DFT results

r2SCAN+rVV10 predicts that TiSe2 (R3m) (element: Mg) has a Mg intercalation capacity of 84 mAh/g.